Simulation summary

| formula | space group | system | theory | remark | calculated band-gap energy [eV] | observed |
|---|---|---|---|---|---|---|
| Sr2BiAsO6 | I4/m | -4.5% biaxial strain in the (001) plane | HSE06@PBE | - | 2.89 | - |
| aluminum nitride | P-6m2, no. 187 | - | HSE06@PBE | - | 1.25 | AlN (2H wurtzite, P63mc): band gap 6.3 eV (direct) |
| PdCo | R-3m, no. 166 | (0001)-plane biaxial strain: -2.25% | DFT (PBEsol) | not the ground state | 0.00 | unstrained Pd0.5Co0.5 (alloy): band gap 0 eV (metallic, no gap) |
| InAl2GaAs3Sb | P1, no. 1 | P1 atomic arrangement with 54% mixed pairs | DFT-LDA | - | 0.45 | - |
| KCuO | I4/mmm, no. 139 | - | HSE06+D3(BJ) | - | 2.96 | - |
| Sn2GePb2 | R3m, no. 160 | - | TPSS | - | 0.00 | - |
| Mg2Zn2STe3 | Pm | - | DFT-LDA | - | 0.43 | - |
| Li2Fe2PAs | P4mm, no. 99 | ε_[001] = -0.75%, uniaxial | DFT (PBEsol) | - | 0.00 | - |